1. monoclinic Sr2ZrRuO6 in No. 12, -2.4% axial strain along [001] at fixed cross-section: SevenNet-0 (machine-learned potential) E(ε) − E(0) 6.538 meV atom⁻¹, uniaxial stress (+ tensile, − compressive) -6.589 GPa
2. SnGe in P3m1, -3.6% uniaxial strain along [0001], other dimensions held: GFN1-xTB (tight binding) E(ε) − E(0) 12.69 meV atom⁻¹, uniaxial stress (+ tensile, − compressive) -3.828 GPa
3. CsRbFCl in P4mm, +1.5% uniaxial strain along [110], other dimensions held: SevenNet-l3i5 (machine-learned potential) E(ε) − E(0) 0.696 meV atom⁻¹, uniaxial stress (+ tensile, − compressive) 0.404 GPa
4. BaAgAs in P63/mmc, -1.5% uniaxial strain along [0001]: SevenNet-l3i5+D3(BJ) (machine-learned potential) E(ε) − E(0) 0.914 meV atom⁻¹, uniaxial stress (+ tensile, − compressive) -0.709 GPa